Computed values

| Compound | Space group | System | Theory | Result | experiment |
|---|---|---|---|---|---|
| orthorhombic NiPtSi2 | Pmn21, orthorhombic | at 9 GPa | DFT (PBEsol) | density of states within about 0.2 eV of the Fermi level 0.261 states/eV per atom | - |
| rhombohedral ordered Sn0.3Si0.7 | R3m, rhombohedral | -3% (0001) biaxial strain | GFN1-xTB (tight binding) | volume 24.1 Å³/atom | - |
| monoclinic GaNiSr2F9 | P21, monoclinic | - | r2SCAN meta-GGA | largest spin moment on one atom 1.760 μB | - |
| BaPd2P2 | P4/mmm | - | DFT (PBEsol) | volume 20.1 Å³/atom | - |
| tetragonal ordered Zn0.5Hg0.5S | P-4m2, tetragonal | -0.75% uniaxial deformation along [100] | SevenNet-0 (machine-learned potential) | lowest optical phonon at the zone centre (negative if imaginary) 51.58 cm⁻¹ | - |
| trigonal Cd3Mg3SeTe5 | P3m1, trigonal | +3.6% (10-10) biaxial strain | DFT (PBEsol) | volume 33.8 Å³/atom | - |
| monoclinic Ag3Sb3Bi2 | Pm, monoclinic | at 1.5 GPa | revTPSS | volume 23.9 Å³/atom | - |
| rhombohedral VZrCSi | R3m, rhombohedral | in the unit cell of ZrTaCSi | r2SCAN meta-GGA | density of states within about 0.2 eV of the Fermi level 0.557 states/eV per atom; mean Fermi velocity 3.334 10⁵ m/s; spin polarisation near the Fermi level 12.01 %; largest spin moment on one atom 0.869 μB | - |
| trigonal S | P3121, trigonal | - | GW (G₀W₀@PBEsol) | calculated band gap 3.02 eV | S (Fddd): band gap = 2.5 eV |
| orthorhombic Al2MgO4 | Imma, orthorhombic | - | vdW-DF | calculated band gap 4.56 eV | - |
| tetragonal ordered PbZr0.5Ti0.5O3 | P4/mmm, tetragonal | at 2.5 GPa | HSE06 hybrid DFT | calculated smallest direct gap 3.324 eV | - |
| SnPtS3Se | P3m1 | -2.4% biaxial strain in the (0001) plane | PBE+D3(BJ) | energy relative to the unstrained cell 14.20 meV/atom; mean in-plane stress, positive in tension -4.576 GPa | - |
| TiTaAl4 | Amm2 | - | DFT (PBE) | volume 16.3 Å³/atom | - |
| InGaSeTe | Pbcm | - | DFT (PBEsol) | volume 26.3 Å³/atom | - |
| cubic PdPtSi | F-43m, cubic | - | DFT (PBEsol) | density of states within about 0.2 eV of the Fermi level 0.458 states/eV per atom; mean Fermi velocity 6.350 10⁵ m/s | - |
| beta-quartz SiO2 | - | +2.4% shear, axes [0001] and [11-20] | vdW-DF2 | calculated band gap 5.51 eV | unstrained SiO2 (amorphous): band gap = 8.8 eV (photoconductivity threshold taken as the gap) |